Simulation summary

Calculations on Mn2 Zr1 [I4/mmm] (on the lattice of VMn2) with GGA-PBEsol yield a lowest optical phonon at the zone centre (negative if imaginary) of 202.2 cm⁻¹.
Calculations on Al2 As2 Ga1 P1 [Cm] with ωB97X yield a calculated band gap of 6.39 eV.
With r2SCAN+SOC, we obtain for Ge1 Hf2 [I4/mcm] (+4.5% uniaxial strain along [100]) a volume of 19.6 Å³ per atom.
Calculations on Au2 Cd1 Ge1 Te4 [I$\bar{4}$2m] with optB88-vdW (remark: doubtful: it includes the strain energy of another functional's geometry) yield a formation energy of -0.07 eV per atom.
With HSE06 hybrid DFT, we obtain for LaGaSe2 [P21] a calculated band gap of 1.07 eV.
Calculations on Mg3MoAs4 [Pmn21] with HSE06 hybrid DFT yield a formation energy of -0.25 eV per atom.
Calculations on ordered In$_{0.4}$Ga$_{0.4}$Al$_{0.2}$P [Imm2] with DFT-LDA (remark: doubtful: it includes the strain energy of another functional's geometry) yield an energy of mixing from Ga4AlP5 and In4AlP5 in the Imm2 structure of 6.116 meV/atom.
Calculations on Ag6 Al1 Mg1 [P$\bar{6}$m2] with HSE06 hybrid DFT (remark: doubtful: it includes the strain energy of another functional's geometry) yield a formation energy of -0.10 eV per atom.
Calculations on zinc-blende mercuric sulfide (+1.2% shear strain between [110] and [001]) with DFT-LDA yield an energy relative to the unstrained cell of 0.264 meV/atom and a shear stress of 0.285 GPa.
Calculations on Li7AgO4 [P-43m] with r2SCAN meta-GGA yield a density of 3.297 g/cm³, a mean distance to the nearest neighbour of 2.028 Å, a lattice constant a of 4.806 Å, a mean distance from Li to its 4 nearest neighbours of 2.062 Å and a mean distance from Ag to its 4 nearest neighbours of 2.248 Å.
With GGA-PBEsol, we obtain for LiHSe [Ama2] a formation energy of -0.64 eV per atom.
Calculations on Al1 O1 P1 Se3 [P1] with r2SCAN meta-GGA (remark: doubtful) yield a mean electron effective mass of 0.83 electron masses.
With HSE06 hybrid DFT, we obtain for Cr1 K3 Mo2 O6 [C2/m] (remark: not the ground state; doubtful: the cell isn't fully relaxed) a largest spin moment on one atom of 2.614 μB.
Calculations on As1 Ba1 Pt2 [I$\bar{4}$2d] with HSE06 hybrid DFT yield a lowest optical phonon at the zone centre (negative if imaginary) of 23.20 cm⁻¹.
With rMS-RPBEl, we obtain for Re1 S3 Te1 V1 [P3m1] (remark: doubtful: it includes the strain energy of another functional's geometry) a formation energy of -0.36 eV per atom.
With GGA-PBEsol, we obtain for ordered Cd$_{0.6}$Zn$_{0.4}$Te [I$\bar{4}$m2] a mean electron effective mass of 0.07 electron masses.
Calculations on Fe1 Mo8 W1 [P$\bar{1}$] with GGA-PBEsol (remark: not the ground state) yield a net magnetic moment of 0.25 μB per atom.
With DFT-LDA, we obtain for Sc1 Zn6 Zr2 [P6/mmm] a density of states within about 0.2 eV of the Fermi level of 0.729 states/eV per atom.
Calculations on Co2 Pt1 Ti1 [Cmmm] with r2SCAN meta-GGA (remark: doubtful) yield a density of states within about 0.4 eV of the Fermi level of 0.526 states/eV per atom, a spin polarisation near the Fermi level of -82.40 % and a largest spin moment on one atom of 1.413 μB.
With vdW-DF-C09, we obtain for Bi1 Li1 Rb2 [Cmcm] (+2% biaxial strain in the (001) plane, other dimensions held) a lowest optical phonon at the zone centre (negative if imaginary) of 44.02 cm⁻¹.
Calculations on Cd2 O1 Te1 [P3m1] (at 1 GPa) with BLYP yield a density of states within about 0.2 eV of the Fermi level of 0.264 states/eV per atom and a mean Fermi velocity of 3.479 10⁵ m/s.
With rMS-RPBEl, we obtain for C6 Hf1 Si5 [R3] (+3% biaxial strain in the (0001) plane, other dimensions held) an energy relative to the unstrained cell of 31.78 meV/atom and a mean in-plane stress, positive in tension of 14.21 GPa.
Calculations on C1 V2 [P$\bar{3}$m1] (-1.2% uniaxial strain along [11-20]) with HSE06 hybrid DFT (remark: without LO-TO splitting) yield a highest zone-center phonon frequency of 724 cm⁻¹.
With GGA-PBEsol, we obtain for ordered Mg$_{0.25}$Cd$_{0.75}$O [P$\bar{4}$m2] a formation energy of -1.42 eV per atom.
With HISS, we obtain for Al2 As1 In2 N2 P1 [Pmm2] (+2% biaxial strain in the (100) plane) a density of states within about 0.2 eV of the Fermi level of 0.033 states/eV per atom, an energy relative to the unstrained cell of 9.121 meV/atom and a mean in-plane stress, positive in tension of 4.159 GPa.
Calculations on Ge7 Pb1 [R3] with PET-OMat-S (machine-learned potential) yield an elastic constant C44 of 29.36 GPa, a Poisson's ratio (Hill average) of 0.233, a longitudinal speed of sound in a polycrystal of 3.681 km/s, a transverse speed of sound in a polycrystal of 2.173 km/s and an elastic Debye temperature of 249.2 K.
With GGA-PBEsol, we obtain for SiGe3O8 [P2/m] a lowest optical phonon at the zone centre (negative if imaginary) of 162.6 cm⁻¹, a mean lattice thermal conductivity at 300 K of 34.59 W/(m K) and a mean lattice thermal conductivity at 300 K with a single isotope of each element of 36.22 W/(m K).
Calculations on C3 I1 N1 [P2$_1$/m] (at 3 GPa) with HSE06+D3 (remark: without LO-TO splitting) yield a highest zone-center phonon frequency of 2383 cm⁻¹.
With PET-MAD-S 1.6 (machine-learned potential), we obtain for Au6 Nb2 Ta1 [R$\bar{3}$m] (at 2 GPa) (remark: without LO-TO splitting) a highest zone-center phonon frequency of 192 cm⁻¹.
Calculations on Ag2 Se2 Sr1 [P$\bar{3}$m1] with N12 yield an elastic constant C13 of 33.66 GPa, an elastic constant C33 of 77.68 GPa, an elastic constant C44 of 17.75 GPa, a Poisson's ratio (Hill average) of 0.318, a longitudinal speed of sound in a polycrystal of 3.501 km/s and a transverse speed of sound in a polycrystal of 1.808 km/s.
Calculations on Au1 Rh1 Ti1 [C2/c] (on the lattice of TiRhCu) with r2SCAN meta-GGA yield a density of states within about 0.2 eV of the Fermi level of 0.394 states/eV per atom.
Calculations on ordered Sn$_{0.5}$Si$_{2.5}$P$_4$ [Pm] with r2SCAN meta-GGA (remark: doubtful: the cells may differ in a second way, such as a distortion that only some of them made, so their differences needn't come from the stated change) yield a formation energy of -0.08 eV per atom.